r²SCAN+rVV10 run on single Ru adatom on Cu(111) with Sn in a quarter of its top layer (remark: functionals disagree on its spin; the added element's arrangement is assumed) finished: shortest distance to an Cu atom at the transition state of the lowest-barrier hop = 2.31 Å, transition-state height above the clean surface's topmost atom, for the lowest-barrier hop = 1.28 Å, atoms-in-molecules (AIM) charge at the saddle point of the minimum-barrier hop = -0.05 e, abs(m_s) of the adatom from Hirshfeld partitioning, saddle point of the lowest-barrier hop = 2.09 μ_B